Task: estimate the r2SCAN result for Ti-site Sc (Sc_{Ti}) in TiSi in Pnma.
Answer: net Bader charge of scandium 1.41 e, magnetic moment on the Sc atom 0 μB, V_rel 5.8 Å^3, minimum Sc-Si distance 2.61 angstrom and minimum Sc-Ti distance 3.20 angstrom

Q: What does r2SCAN give for O on C's site next to Sc on Si's site in 4H-SiC in P63mc (4H polytype, charge +1, on the C site with 4 Si at 1.88 to 1.90 Å and the Si site with 4 C at 1.88 to 1.89 Å, atom: Sc with 4 C at 2.09 to 2.93 Å and 1 O at 2.12 Å, part of the defect)?
A: The QTAIM atomic charge of Sc in the ground state is 1.74 e.

Q: What does r2SCAN give for vacancy-mediated migration of Sc in TiN in Fm-3m (on Ti's site, paired with a vacancy of Ti)?
A: The Bader atomic charge of scandium in the transition-state configuration is 1.80 e, the transition-state scandium magnetic moment is 0 μB, the saddle-point relaxation volume is 4.8 Å^3 and the minimum Sc-N distance at the transition state is 1.92 angstrom.

Q: What does r2SCAN give for the Sc interstitial (Sc_{i}) in Ta4N5 in I4/m?
A: The net Bader charge of scandium is 1.71 e, the magnetic moment on the Sc atom is 0 μB, the V_rel is 7.4 Å^3 and the minimum Sc-N distance is 2.18 angstrom.

Q: What does r2SCAN on r2SCAN+rVV10 geometries give for a Sc atom (bonded to H and 11 C, and to Cu of the surface) of intact adsorbed ScCp3 on adsorbate-free Cu (111) facet (coverage 1.14 per nm²) (remark: partly dissociated, with a bond stretched by over 18%)?
A: The Q_Bader of Sc (ground state) is 1.72 e, the net Bader charge of the core-ionized scandium atom, core-hole charge included is 1.42 e and the number of electrons gained by the adsorbate on core-hole formation from Bader analysis, which overestimates the charge transfer is 1.06.

Q: What does r2SCAN give for Mg on Ga's site next to Sc on Ga's site in wurtzite GaN in P63mc (charge -1, atom: Sc with 4 N at 2.03 to 2.07 Å, part of the defect)?
A: The QTAIM atomic charge of Sc in the ground state is 1.86 e.

Q: What does r2SCAN+rVV10 give for one Sc atom on free-standing monolayer 1H-WS2 with a vacancy of one W and all its six S neighbours (where it lands)?
A: The Sc Bader charge is 1.56 e, the atomic moment of scandium by Hirshfeld analysis is 0.02 μB, the total magnetization is 1 μB and the minimum Sc–W distance is 3.12 angstrom.

Q: What does r2SCAN give for a substitutional Sc impurity (Sc_{Os}) in Os in P6_3/mmc?
A: The net Bader charge of scandium is 1.53 e, the magnetic moment on the Sc atom is 0 μB, the V_rel is 4.0 Å^3 and the minimum Sc-Os distance is 2.73 angstrom.